DFT results

* amorphous InGaZnO4, In atom (bonded to 5 O at 2.08 to 2.31 Å), defect-free, quenched sample 7: HSE06 on r2SCAN geometries (remark: such values missed their lab check, which had only other elements; a learned potential made the glass) quadrupole coupling C_Q of ¹¹⁵In 179 MHz